Relaxed structures from a DFT study of interstitial O near the interface of amorphous HfO2 on amorphous Al2O3

They can include metastable forms and reference structures, such as a clean host or a free molecule. Learned potentials proposed many of the starting structures, and made any amorphous part.

A periodic cell (Al52Hf40O159, charge +1, net moment 1 μB), relaxed in HSE06:
251
Lattice="11 0 0 0 11 0 0 0 23.3476" pbc="T T T"
Al 3.292 7.171 0.046
O 0.748 4.53 0.167
Hf 0.036 6.564 0.243
Hf 4.692 2.303 0.437
Hf 1.181 9.502 0.372
O 9.671 3.088 0.536
O 2.406 0.173 0.568
O 3.739 5.467 0.554
O 7.131 7.311 0.589
Hf 8.171 1.844 0.826
Hf 4.518 10.006 1
Hf 8.088 8.965 1.131
O 1.735 7.602 1.189
O 10.075 8.245 1.175
O 4.413 7.83 1.356
O 8.585 10.988 1.501
O 7.455 5.034 1.591
O 0.978 1.946 1.695
O 6.313 9.833 1.835
O 5.059 3.755 1.945
Hf 5.34 5.816 1.858
O 4.407 1.153 2.008
O 10.188 5.666 2.037
Hf 0.068 3.782 2.148
O 0.901 9.825 2.393
O 7.068 1.769 2.629
O 3.45 9.934 2.685
Hf 2.332 0.707 2.759
O 1.646 4.405 3.044
Hf 2.908 7.995 3.086
Hf 10.689 8.266 3.175
O 8.436 9.025 3.203
Hf 8.422 5.274 3.338
O 3.917 6.279 3.355
Hf 7.355 10.89 3.401
O 9.531 3.497 3.535
O 6.592 6.468 3.517
Hf 5.264 2.623 3.643
O 1.214 7.127 3.73
O 3.458 1.802 4.127
O 9.427 6.951 4.213
O 7.056 3.951 4.328
O 1.225 0.824 4.435
O 8.964 0.54 4.478
O 4.48 4.227 4.57
Hf 2.569 5.149 4.594
Hf 7.481 7.928 4.766
O 6.379 9.728 4.797
Hf 8.395 2.485 5.008
O 3.23 8.445 4.991
O 10.775 9.096 5.01
O 6.442 1.51 5.089
Hf 10.751 0.06 5.486
O 1.837 3.508 5.549
Hf 5.737 5.536 5.547
O 7.775 5.988 5.704
O 5.757 7.534 5.883
O 4.085 0.184 6.117
Hf 2.579 1.615 6.058
O 1.377 6.048 6.114
Hf 4.621 9.227 6.076
O 10.287 2.036 6.175
O 10.088 5.104 6.171
Hf 10.523 7.168 6.165
O 8.58 8.534 6.304
O 3.867 5.639 6.643
O 4.246 2.721 6.813
O 1.377 10.995 6.831
O 8.142 3.154 6.861
Hf 0.658 4.116 7.049
Hf 5.632 1.198 7.075
O 7.719 0.787 7.445
O 6.313 4.989 7.438
O 0.891 8.153 7.404
O 9.878 10.597 7.437
Hf 8.406 5.079 7.463
Hf 7.9 9.805 7.623
Hf 2.574 6.906 7.739
O 5.861 10.113 7.69
O 1.617 2.417 7.851
O 3.688 8.666 7.889
Hf 9.395 1.759 8.045
O 9.552 6.839 7.958
Hf 4.726 4.124 8.298
O 10.038 3.807 8.425
Hf 0.647 9.928 8.373
O 1.534 5.264 8.473
O 5.96 2.446 8.615
O 3.979 0.906 8.829
O 4.039 5.907 9.261
O 0.003 0.789 9.384
O 8.36 9.201 9.416
Hf 4.291 9.985 9.474
O 8.18 5.42 9.604
Hf 2.11 1.633 9.693
O 2.126 10.364 9.708
O 3.339 3.405 9.751
Hf 9.452 7.374 9.934
O 8.911 2.112 9.979
O 2.221 7.265 9.998
O 5.726 8.506 9.988
O 10.983 8.687 9.969
O 5.702 4.062 10.349
Hf 2.245 5.161 10.355
O 5.864 0.026 10.461
Hf 5.247 2.013 10.465
O 0.904 3.622 10.532
Hf 9.689 3.961 10.491
Hf 4.45 7.171 10.827
Al 6.947 5.076 10.913
O 10.546 5.952 10.953
Hf 7.176 9.553 11.118
Hf 10.161 0.799 11.304
O 3.547 1.317 11.264
O 3.6 8.989 11.255
Hf 1.504 8.897 11.42
O 8.335 7.751 11.551
O 1.185 1.372 11.684
O 6.149 6.445 11.711
O 8.277 0.141 11.821
O 8.225 4.359 11.872
O 3.246 5.944 12.036
O 6.771 2.075 12.126
O 10.156 2.72 12.098
O 10.931 10.075 12.14
Al 0.88 3.109 12.256
O 5.657 2.401 12.728
Al 10.787 6.207 12.733
Al 2.697 1.172 12.798
O 1.115 7.416 12.809
O 0.728 4.739 13.036
Al 7.313 7.029 13.036
O 6.673 8.946 12.959
O 2.064 10.411 13.223
Al 8.11 1.235 13.33
O 2.233 2.868 13.386
O 9.171 6.164 13.515
O 9.807 0.758 13.684
Al 8.365 4.501 13.704
Al 2.776 6.588 13.664
O 4.114 0.66 13.815
O 6.772 5.129 13.841
Al 0.299 10.677 13.886
O 3.462 8.21 14.067
O 8.527 2.802 14.213
Al 3.464 9.998 14.306
O 6.896 0.433 14.359
O 4.386 5.982 14.543
Al 6.794 9.593 14.613
Al 1.509 4.055 14.683
Al 5.402 1.343 14.77
O 6.716 7.468 14.847
O 0.816 1.217 14.897
Al 10.164 2.151 14.894
Al 5.559 4.8 15.022
O 1.943 5.802 15.077
Al 4.838 7.63 15.118
O 10.788 9.683 15.242
O 5.332 3.052 15.281
O 10.773 3.839 15.296
O 5.116 9.566 15.298
O 8.201 9.251 15.635
O 2.887 10.699 15.833
O 8.395 5.344 15.942
O 2.354 3.159 16.012
Al 8.19 7.338 15.988
Al 2.127 1.308 16.074
O 9.978 7.151 16.224
O 9.573 1.259 16.301
Al 10.175 5.219 16.43
Al 9.305 10.453 16.359
Al 0.048 8.508 16.525
O 5.157 0.978 16.59
Al 2.177 6.239 16.818
O 4.356 7.496 16.796
O 5.85 4.893 16.921
Al 4.324 10.367 16.931
Al 5.497 2.684 17.049
O 1.616 7.934 17.159
O 7.243 2.88 17.411
Al 7.638 4.689 17.391
O 0.662 5.505 17.351
Al 8.515 1.7 17.604
O 7.354 7.305 17.586
O 8.001 0.031 17.657
O 10.339 9.759 17.652
O 2.499 1.529 17.773
Al 2.541 3.377 17.789
O 3.167 5.209 17.881
Al 5.645 7.805 17.914
O 9.591 4.354 17.972
O 5.589 9.579 18.028
O 3.037 10.096 18.247
O 4.393 3.195 18.396
Al 4.872 5.088 18.448
Al 2.157 8.678 18.678
Al 7.005 10.249 18.82
O 1.18 3.556 18.957
Al 0.152 5.047 19.037
O 7.638 5.166 19.115
O 9.144 2.071 19.175
O 5.329 6.673 19.216
Al 2.677 0.518 19.298
Al 8.015 6.983 19.333
Al 10.706 10.401 19.259
O 9.734 6.9 19.545
O 0.862 0.656 19.597
Al 8.834 3.864 19.615
O 7.655 8.852 19.623
O 0.702 9.008 19.659
O 1.129 6.268 19.954
O 3.057 7.948 19.977
O 6.71 0.474 20.123
Al 1.009 2.339 20.225
O 5.343 4.484 20.246
O 2.764 2.025 20.296
Al 3.982 3.253 20.389
O 9.447 10.792 20.404
Al 0.031 7.58 20.455
Al 8.28 1.318 20.568
O 10.289 4.236 20.57
O 3.774 10.673 20.59
Al 2.684 6.335 20.802
O 7.849 3.079 20.892
Al 5.705 6.115 21.007
O 2.989 4.56 21.143
O 7.272 6.966 21.076
Al 3.968 8.913 21.184
Al 5.286 0.329 21.281
Al 7.239 8.695 21.327
O 5.07 2.284 21.43
O 5.658 9.393 21.571
Al 6.388 3.512 21.665
O 4.311 6.992 21.749
O 0.485 2.429 21.935
Al 9.552 10.643 22.15
O 0.073 8.104 22.172
O 8.499 1.034 22.329
Al 10.373 3.881 22.374
O 6.348 5.109 22.439
O 1.927 6.363 22.442
O 8.402 9.338 22.481
O 9.431 5.545 22.742
O 3.109 8.984 22.819
Al 2.502 4.58 22.913
O 0.081 10.963 22.912
O 5.169 0.413 23.05
O 2.821 2.818 23.248
Al 1.344 1.567 23.307
O 6.629 2.73 23.311
Al 7.755 5.771 23.315

A periodic cell (Al52Hf40O159), relaxed in HSE06:
251
Lattice="11 0 0 0 11 0 0 0 23.3476" pbc="T T T"
Al 7.787 5.742 0.004
Al 3.312 7.162 0.018
O 0.76 4.52 0.17
Hf 0.044 6.549 0.274
Hf 1.19 9.495 0.316
Hf 4.685 2.283 0.441
O 2.409 0.167 0.525
O 9.67 3.074 0.516
O 3.75 5.448 0.526
O 7.139 7.27 0.619
Hf 8.156 1.851 0.823
Hf 4.485 9.995 0.98
O 1.754 7.616 1.139
Hf 8.053 8.951 1.072
O 10.021 8.199 1.165
O 4.408 7.802 1.35
O 8.569 10.993 1.49
O 7.439 4.975 1.589
O 0.973 1.939 1.665
O 6.292 9.824 1.781
Hf 5.318 5.783 1.86
O 4.372 1.12 2.008
O 5.021 3.731 1.961
O 10.142 5.597 2.009
Hf 0.037 3.752 2.165
O 0.824 9.889 2.312
O 7.007 1.756 2.613
O 3.382 9.898 2.648
Hf 2.267 0.681 2.741
O 1.594 4.406 3.071
Hf 2.86 7.948 3.057
Hf 10.607 8.4 3.16
O 8.392 9.038 3.163
Hf 8.411 5.26 3.325
O 3.87 6.23 3.359
Hf 7.321 10.884 3.356
O 9.491 3.471 3.547
O 6.56 6.441 3.481
O 1.097 7.219 3.612
Hf 5.202 2.574 3.656
O 3.37 1.798 4.102
O 9.381 6.963 4.167
O 7.013 3.969 4.317
O 1.131 0.845 4.408
O 8.867 0.577 4.498
O 4.442 4.169 4.601
Hf 2.542 5.09 4.646
Hf 7.409 7.923 4.711
O 6.289 9.722 4.698
O 3.131 8.438 4.958
O 10.686 9.167 4.998
O 6.361 1.546 5.147
Hf 8.283 2.515 5.054
Hf 10.646 0.114 5.497
Hf 5.703 5.526 5.52
O 1.747 3.468 5.579
O 7.723 6.016 5.707
O 5.667 7.529 5.794
O 4.063 0.207 6.033
Hf 2.503 1.572 6.044
O 1.288 6.13 5.991
Hf 4.562 9.242 5.981
Hf 10.439 7.17 6.103
O 10.006 5.059 6.216
O 8.482 8.572 6.223
O 10.153 2.069 6.279
O 3.756 5.62 6.579
O 1.274 0.015 6.805
O 4.124 2.73 6.862
O 7.982 3.169 6.901
Hf 0.509 3.972 7.073
Hf 5.463 1.228 7.208
O 6.206 5.024 7.424
O 0.741 8.251 7.368
O 9.731 10.635 7.368
Hf 8.326 5.098 7.514
Hf 2.388 6.958 7.64
Hf 7.817 9.799 7.58
O 5.776 9.999 7.629
O 7.494 0.8 7.657
O 3.6 8.654 7.79
O 1.588 2.333 7.904
O 9.491 6.907 7.863
Hf 9.175 1.787 8.16
Hf 4.508 4.282 8.255
O 1.414 5.23 8.331
Hf 0.508 10.017 8.386
O 9.954 3.698 8.495
O 3.901 0.654 8.608
O 5.661 2.591 8.821
O 3.776 6.159 9.126
O 8.287 9.133 9.329
O 10.566 0.76 9.416
Hf 4.293 9.787 9.367
O 8.357 5.495 9.571
Hf 2.512 1.731 9.652
O 3.138 3.666 9.701
O 2.054 10.327 9.724
O 1.671 7.274 9.788
O 8.178 2.448 9.934
Hf 9.421 7.324 9.865
O 10.789 8.914 10.007
O 5.486 4.935 10.13
O 5.829 8.393 10.061
Hf 1.993 5.321 10.287
O 5.951 10.925 10.292
Hf 9.497 4.023 10.549
Hf 6.144 1.901 10.619
O 0.677 3.831 10.594
Hf 4.766 6.871 10.816
O 10.503 6.051 11.04
O 3.576 8.675 11.004
O 5.679 3.952 11.132
Hf 7.267 9.567 11.075
O 3.99 1.572 11.159
Hf 1.522 8.73 11.219
Hf 10.382 0.519 11.391
O 1.419 1.431 11.466
O 8.415 7.871 11.523
O 8.361 0.234 11.713
O 10.096 2.475 11.92
O 3.236 5.992 11.913
Al 0.813 3.081 12.188
O 8.393 4.48 12.205
O 6.273 6.437 12.175
Al 6.681 4.723 12.337
O 0.19 9.964 12.316
Al 2.973 1.27 12.63
O 6.696 2.203 12.638
Al 10.773 6.231 12.795
O 1.187 7.348 12.805
Al 7.59 7.353 13.047
O 6.906 9.105 13.027
O 0.533 4.657 13.134
Al 8.349 1.424 13.25
O 2.224 2.871 13.32
O 2.302 10.651 13.315
O 4.476 0.687 13.578
Al 2.83 6.651 13.584
O 10.017 0.73 13.689
O 9.155 6.392 13.66
O 3.644 8.247 13.965
Al 0.549 10.687 14.004
Al 5.826 1.63 14.105
O 6.741 4.557 14.07
Al 8.542 4.568 14.117
O 8.841 2.828 14.311
Al 3.75 10.114 14.261
O 4.472 5.867 14.43
O 7.201 0.541 14.455
Al 1.571 4.081 14.66
Al 6.944 9.793 14.661
O 6.845 7.302 14.782
O 0.947 1.209 15.046
Al 10.351 2.105 15.016
O 2.037 5.838 15.024
Al 4.99 7.556 14.982
Al 5.421 4.611 15.201
O 5.296 9.535 15.289
O 10.941 9.65 15.294
O 5.319 2.767 15.417
O 10.942 3.805 15.457
O 8.312 9.206 15.622
O 3.278 10.929 15.782
O 8.552 5.195 15.879
Al 8.29 7.339 15.92
O 2.539 3.244 15.967
Al 2.343 1.409 16.052
O 10.05 7.094 16.275
O 9.705 1.206 16.375
Al 9.4 10.417 16.4
Al 10.347 5.204 16.505
O 4.36 7.322 16.633
Al 0.127 8.457 16.565
Al 2.392 6.284 16.779
O 5.91 4.91 16.913
Al 4.419 10.343 17.042
Al 5.594 2.378 17.196
O 1.708 7.934 17.171
O 7.325 2.877 17.377
Al 7.684 4.696 17.365
O 0.85 5.524 17.364
O 5.457 0.698 17.511
O 7.41 7.175 17.491
Al 8.568 1.66 17.6
O 8.071 10.986 17.631
O 10.396 9.685 17.689
O 2.601 1.599 17.759
Al 2.622 3.434 17.772
Al 5.656 7.608 17.788
O 3.281 5.192 17.894
O 9.716 4.437 18.026
O 5.538 9.313 18.014
O 2.989 10.107 18.187
O 4.49 3.177 18.423
Al 4.972 4.984 18.484
Al 2.17 8.687 18.704
Al 6.828 10.338 18.665
O 1.265 3.555 18.96
Al 0.259 5.037 19.037
O 7.679 5.154 19.091
O 9.168 2.093 19.166
O 5.37 6.597 19.173
Al 2.73 0.538 19.251
Al 8.029 7.039 19.285
Al 10.741 10.398 19.271
O 0.899 0.673 19.531
O 7.62 8.927 19.489
Al 8.889 3.885 19.624
O 9.73 7.005 19.568
O 0.754 9.029 19.723
O 3.113 7.932 19.946
O 1.148 6.293 19.963
O 6.734 0.467 20.121
Al 1.049 2.329 20.212
O 2.796 2 20.315
O 5.388 4.461 20.285
Al 4.013 3.23 20.4
O 9.493 10.822 20.412
Al 0.046 7.596 20.484
O 3.818 10.657 20.528
Al 8.294 1.314 20.551
O 10.349 4.252 20.573
Al 2.721 6.328 20.787
O 7.897 3.089 20.903
Al 5.757 6.123 20.992
O 7.277 7.034 21.002
O 3.01 4.549 21.121
Al 4.013 8.908 21.15
Al 7.264 8.774 21.193
Al 5.308 0.329 21.267
O 5.103 2.269 21.431
O 5.681 9.406 21.564
Al 6.419 3.514 21.662
O 4.343 6.978 21.727
O 0.5 2.422 21.915
O 0.105 8.111 22.203
Al 9.547 10.66 22.152
O 8.475 1.033 22.329
Al 10.393 3.878 22.37
O 6.421 5.127 22.411
O 1.946 6.348 22.422
O 8.401 9.338 22.434
O 9.45 5.545 22.734
O 3.14 8.978 22.78
Al 2.505 4.571 22.892
O 0.081 10.972 22.895
O 5.151 0.405 23.041
O 2.828 2.81 23.228
Al 1.349 1.56 23.283
O 6.615 2.744 23.317

A periodic cell (Al52Hf40O159), relaxed in HSE06:
251
Lattice="11 0 0 0 11 0 0 0 23.3476" pbc="T T T"
Al 7.78 5.74 -0.001
Al 3.314 7.167 0.027
O 0.758 4.523 0.158
Hf 0.047 6.556 0.26
Hf 1.19 9.504 0.327
Hf 4.697 2.285 0.431
O 2.411 0.175 0.525
O 9.674 3.077 0.515
O 3.762 5.456 0.531
O 7.129 7.268 0.623
Hf 8.167 1.842 0.806
Hf 4.507 9.999 0.985
Hf 8.059 8.953 1.079
O 1.739 7.617 1.172
O 10.032 8.215 1.159
O 4.415 7.821 1.347
O 8.581 10.986 1.475
O 7.458 4.984 1.598
O 0.989 1.947 1.673
O 6.307 9.828 1.805
Hf 5.342 5.803 1.863
O 4.398 1.117 1.99
O 5.05 3.736 1.956
O 10.17 5.621 2.014
Hf 0.06 3.768 2.148
O 0.846 9.887 2.325
O 7.043 1.756 2.606
Hf 2.329 0.709 2.734
O 3.401 9.912 2.655
O 1.626 4.425 3.052
Hf 2.876 7.976 3.081
Hf 10.631 8.389 3.151
O 8.426 9.04 3.168
Hf 8.434 5.267 3.336
O 3.878 6.255 3.324
Hf 7.359 10.889 3.38
O 9.529 3.478 3.531
O 6.586 6.445 3.506
Hf 5.282 2.609 3.659
O 1.129 7.227 3.708
O 3.459 1.818 4.101
O 9.414 6.974 4.169
O 7.072 3.953 4.342
O 1.241 0.826 4.422
O 8.953 0.552 4.477
O 4.516 4.228 4.587
Hf 2.609 5.091 4.599
Hf 7.47 7.924 4.74
O 6.343 9.715 4.728
Hf 8.382 2.494 5.043
O 3.232 8.434 4.981
O 10.741 9.159 4.999
O 6.453 1.522 5.125
Hf 10.747 0.11 5.49
O 1.86 3.473 5.54
Hf 5.776 5.521 5.597
O 7.789 6.012 5.712
O 5.75 7.525 5.864
O 4.147 0.2 6.046
Hf 2.605 1.579 6.049
Hf 4.639 9.24 6.035
O 10.117 5.104 6.131
O 1.415 6.053 6.058
Hf 10.577 7.171 6.075
O 10.284 2.063 6.181
O 8.546 8.598 6.243
O 3.899 5.601 6.693
O 4.272 2.733 6.819
O 1.387 10.998 6.813
O 8.148 3.174 6.89
Hf 0.664 4.099 7.032
Hf 5.604 1.204 7.194
O 0.932 8.196 7.322
O 9.876 10.637 7.42
O 7.689 0.836 7.54
O 6.34 4.958 7.478
Hf 8.467 5.108 7.481
Hf 7.913 9.844 7.592
Hf 2.551 6.943 7.717
O 5.87 10.094 7.674
O 1.634 2.405 7.819
O 9.618 6.926 7.849
O 3.728 8.654 7.872
Hf 9.401 1.811 8.087
Hf 4.671 4.137 8.275
O 10.084 3.814 8.425
O 1.622 5.224 8.395
Hf 0.625 9.936 8.359
O 3.873 0.76 8.627
O 5.853 2.472 8.801
O 0.007 0.827 9.361
O 4.132 5.923 9.363
O 8.355 9.229 9.373
Hf 4.298 9.93 9.448
O 8.383 5.49 9.526
Hf 2.216 1.626 9.607
O 3.3 3.458 9.685
O 2.115 10.324 9.721
O 2.066 7.249 9.843
Hf 9.397 7.335 9.871
O 10.943 8.713 9.911
O 8.866 2.203 9.992
O 5.803 8.502 10.06
Hf 2.258 5.219 10.318
O 5.876 0.036 10.411
Hf 9.569 4.075 10.549
O 0.824 3.826 10.573
O 5.853 4.137 10.594
Hf 5.477 2.015 10.77
Hf 4.639 7.118 10.923
O 10.469 6.065 11.043
Hf 7.255 9.665 11.09
O 3.666 1.35 11.197
O 3.6 8.884 11.177
Hf 10.232 0.851 11.296
Hf 1.493 8.838 11.31
O 8.376 7.91 11.513
O 1.279 1.472 11.589
O 4.904 3.96 11.734
O 8.315 0.261 11.769
O 3.171 6.095 12.002
O 10.17 2.723 12.099
O 8.246 4.449 12.098
O 6.184 6.483 12.088
O 0.031 10.124 12.102
Al 0.874 3.195 12.234
Al 6.505 4.716 12.22
O 6.52 2.077 12.593
Al 2.744 1.211 12.726
Al 10.741 6.286 12.788
O 1.089 7.477 12.852
Al 7.516 7.353 12.999
O 6.825 9.113 13.007
O 0.647 4.791 13.116
Al 8.152 1.36 13.29
O 2.149 10.502 13.261
O 2.245 2.921 13.358
O 4.274 0.685 13.632
O 9.085 6.359 13.599
Al 2.729 6.671 13.646
O 9.864 0.757 13.668
Al 0.366 10.685 13.879
O 6.645 4.608 13.983
Al 8.422 4.559 14.024
O 3.555 8.239 14.016
Al 5.663 1.602 14.114
O 8.662 2.815 14.296
Al 3.607 10.069 14.279
O 7.036 0.512 14.489
O 4.388 5.886 14.474
Al 1.528 4.112 14.682
Al 6.843 9.75 14.666
O 6.771 7.33 14.756
O 0.877 1.221 14.915
Al 10.239 2.123 14.921
Al 4.911 7.553 15.021
O 1.961 5.866 15.08
Al 5.373 4.623 15.163
O 10.836 9.656 15.221
O 5.194 9.532 15.307
O 5.237 2.797 15.388
O 10.842 3.829 15.358
O 8.236 9.204 15.616
O 8.463 5.215 15.835
O 3.12 10.871 15.793
Al 8.223 7.325 15.898
Al 2.213 1.383 16.041
O 2.421 3.231 15.991
O 9.992 7.102 16.228
O 9.655 1.223 16.327
Al 9.34 10.429 16.355
Al 10.264 5.203 16.461
Al 0.07 8.473 16.511
O 4.315 7.345 16.679
Al 2.298 6.28 16.818
O 5.853 4.9 16.896
Al 4.362 10.337 17.017
Al 5.527 2.402 17.162
O 1.636 7.941 17.162
Al 7.635 4.684 17.34
O 5.35 0.729 17.423
O 7.265 2.871 17.362
O 0.75 5.522 17.365
O 7.364 7.177 17.487
Al 8.523 1.668 17.565
O 10.365 9.715 17.638
O 8.028 10.992 17.61
O 2.503 1.579 17.751
Al 2.554 3.414 17.785
Al 5.62 7.629 17.811
O 3.206 5.193 17.909
O 9.627 4.405 17.973
O 5.518 9.341 18.024
O 2.962 10.094 18.202
O 4.423 3.182 18.414
Al 4.913 4.993 18.465
Al 2.123 8.681 18.695
Al 6.843 10.301 18.675
O 1.192 3.559 18.962
Al 0.176 5.05 19.037
O 9.135 2.071 19.138
O 7.631 5.145 19.075
Al 2.695 0.53 19.248
O 5.326 6.596 19.178
Al 10.702 10.396 19.24
Al 8.009 7.005 19.271
O 9.722 6.928 19.535
O 7.633 8.9 19.488
O 0.866 0.655 19.552
Al 8.834 3.86 19.593
O 0.688 9.01 19.689
O 1.118 6.272 19.976
O 3.061 7.936 19.954
O 6.709 0.449 20.103
Al 1.015 2.322 20.206
O 2.765 2.006 20.293
O 5.361 4.455 20.277
Al 3.986 3.23 20.393
O 9.459 10.803 20.394
Al 8.27 1.298 20.53
Al 0.013 7.578 20.469
O 3.783 10.659 20.541
O 10.282 4.238 20.559
Al 2.695 6.327 20.789
O 7.848 3.061 20.867
Al 5.734 6.115 20.984
O 7.263 7.018 20.993
O 2.991 4.55 21.128
Al 3.985 8.906 21.147
Al 7.25 8.756 21.194
Al 5.287 0.32 21.255
O 5.074 2.266 21.431
O 5.664 9.394 21.54
Al 6.395 3.511 21.647
O 4.327 6.981 21.721
O 0.492 2.428 21.915
Al 9.541 10.648 22.137
O 0.084 8.101 22.185
O 8.48 1.031 22.31
Al 10.381 3.881 22.359
O 6.411 5.12 22.406
O 1.945 6.358 22.438
O 8.386 9.331 22.432
O 9.445 5.546 22.735
O 3.128 8.978 22.79
Al 2.511 4.578 22.9
O 0.076 10.964 22.887
O 5.168 0.398 23.032
O 2.832 2.816 23.235
Al 1.352 1.571 23.284
O 6.624 2.74 23.302
